Calculated properties

an O vacancy with added F near the interface of orthorhombic Hf0.5Zr0.5O2(100) on amorphous SiO2 (at a depth of 5.9 Å in orthorhombic Hf0.5Zr0.5O2, measured from interface 1) was studied in hybrid DFT (HSE06) (remark: one site in one model; not checked against measurements), where its binding energy (positive if bound) relative to a free F atom (charge +1 before and after) equals 6.91 eV, its binding energy (positive if bound) relative to a free F atom (charge 0 before and after) equals 5.83 eV, its binding energy (positive if bound) relative to a free F atom (Fermi level at the VBM of orthorhombic Hf0.5Zr0.5O2) equals 3.27 eV, its binding energy (positive if bound) relative to a free F atom (Fermi level at mid-gap of orthorhombic Hf0.5Zr0.5O2) equals 6.06 eV and its binding energy (positive if bound) relative to a free F atom (Fermi level at the CBM of orthorhombic Hf0.5Zr0.5O2) equals 4.89 eV.
Within hybrid DFT (HSE06), a Si DB (N_3 back-bonds) with added F near the Si3N4/GaN(1-100) interface (within non-crystalline Si3N4, 5.0 Å from interface no. 2) (remark: one site in one model; the site was built around H, so may be tight; a lower structure may be missing; not checked against measurements) is found to have a binding energy (positive if bound) relative to a free F atom (charge 0 before and after) of 6.17 eV, a binding energy (positive if bound) relative to a free F atom (Fermi level at the VBM of GaN) of 2.57 eV, a binding energy (positive if bound) relative to a free F atom (Fermi level at mid-gap of GaN) of 4.18 eV and a binding energy (positive if bound) relative to a free F atom (Fermi level at the CBM of GaN) of 5.78 eV.